| Compound | System | Theory | d_min(Na–Te), q = +1 [Å] | d_min(Na–Te), q = 0 [Å] |
|---|---|---|---|---|
| 2H-molybdenum(IV) telluride | Na interstitial | DD-RSH-CAM | 2.85 | 2.83 |